Calculations on CuGaI4 [I-4] with r2SCAN+rVV10 and r2SCAN yield a band center of the strongest IR absorption of 213 cm-1, an integrated intensity of the strongest infrared absorption band of 208 km/mol, a total infrared intensity of 432 km/mol and a maximum polar LO phonon wavenumber of 226 cm-1.
With DFT-r2SCAN, we obtain for TiRh4Zn2Al [P4/mmm] a superconducting T_c for a Coulomb pseudopotential of 0.10 of 0.00 K and a superconducting T_c for a Coulomb pseudopotential of 0.16 of 0.00 K.